RuIr2Si2 [P-3m1] by PBEsol => enthalpy of formation -0.57 eV atom⁻¹